Simulation summary

interstitial H near the interface of amorphous La2O3 on amorphous SiO2, 3.1 Å into the amorphous La2O3 from interface 1, bonded to 1 La + 1 O at charge +1, bonded to 3 La at charge -1
functional: HSE06
remark: one site in one model; shallow levels aren't counted
stable charge with the Fermi level at the VBM of amorphous La2O3: 1 e
stable charge with the Fermi level at the CBM of amorphous La2O3: -1 e